DFT results

Zr4BN3 (space group Pm-3m), dilute Ga solute | r²SCAN | heat of solution of Ga 2.23 eV | heat of solution of Ga at saturation 3.56 eV | change of volume by one atom of Ga 10.6 Å³